Simulation summary

| Crystal | Space group | Case | Method | V/N [A^3/atom] |
|---|---|---|---|---|
| HfSnS$_{3}$Se | Pm, monoclinic | - | rev-vdW-DF2 | 24 |
| In4C3 | R-3m | +4.5% uniaxial strain along [11-20] | DFT-PBEsol | 17 |
| NaLi2AgI4 | Ama2 | - | hybrid DFT (HSE06) | 36 |
| HfMo3V2N6 | P3m1 | - | PET-OMat-S (machine-learned potential) | 10 |